| formula | space group | case | method | remark | change in the relaxed work of separation per H atom (its segregation energy from the crystal to the new surface, negative if it embrittles) [eV] | relative change in the relaxed work of separation (from the pure crystal's) [%] | relaxed work of separation (both faces together) [J/m²] |
|---|---|---|---|---|---|---|---|
| hexagonal GaN | No. 186 | (10-10) cleavage with H occupying interstitial sites on the fracture plane, WZ phase, H coverage of the plane 6.04 nm⁻² = 1 per 1×1 surface cell, cell charge q = 0, interlayer distance at the cut 1.84 Å, both surfaces Ga–N terminated | r2SCAN+rVV10 on r2SCAN geometries | not checked against measurements; the guests shear the closed cell, which makes the changes in the works too low | -3.00 | -70.4 | 1.222 |